Simulation summary

According to DFT (r2SCAN), Sc5Se7 in C2/m has a shear modulus of 39 GPa and a Young's modulus of 99 GPa.

According to r²SCAN+rVV10, Ba3SrZn2W2O12 in R3m has a magnetic moment per atom of 0.0 μB/atom.

According to DFT (r2SCAN), Cu2GeTe3 in Cc has a magnetic moment per atom of 0.0 μB/atom.

According to r²SCAN+U+rVV10, K3Mn2F7 in I4/mmm has a mean atomic volume of 15 Å³ per atom.

At the DFT (r2SCAN) level, HfTi2N2 in C2/m shows a heat of formation of -1.6 eV per atom.

According to r²SCAN+rVV10, Ba5P4 in Cmce has a volumetric mass density of 4.63 g/cc, a decomposition energy ΔEd (compound minus competing phases) of -19 meV per atom and a cohesive energy of 4.10 eV per atom.

At the the study of a defect (r²SCAN, against HSE06's band edges) level, interstitial Ni in Zr3O3N2 in Cmcm shows an interstitial formation energy at mid-gap (elemental reference) of 1.38 eV.

At the r²SCAN+U+rVV10 level, the (001) surface of MgNi2O4 in I41/amd shows an ionisation energy of 5.8 eV.